Simulation summary

We ran r2SCAN meta-GGA on monoclinic Na2PaS4Ti [No. 10] and found that its field gradient Vzz (Ti) is -4.23 ×10²¹ V/m², its field gradient's asymmetry (Ti) is 0.08, its quadrupole coupling size (Ti) is 25.3 MHz and its highest NQR line (Ti) is 5.41 MHz.

We ran r2SCAN meta-GGA on hexagonal Au2Ca3PdSn3 [No. 189] and found that its field gradient Vzz (Ca) is 0.35 ×10²¹ V/m², its field gradient's asymmetry (Ca) is 0.65, its quadrupole coupling size (Ca) is 0.343 MHz, its highest NQR line (Ca) is 0.070 MHz, its field gradient Vzz (Pd) is -1.77 ×10²¹ V/m² and its field gradient's asymmetry (Pd) is 0.00.